{"compound": "Kr (krypton)", "space_group": "Fm-3m", "system": "at 8 GPa", "method": "LDA+SOC", "mh* (harmonic average over directions) [m₀]": 0.881}
{"compound": "In5AlSb6", "space_group": "Pm", "method": "BEEF-vdW", "mean atomic volume [A^3/atom]": 36}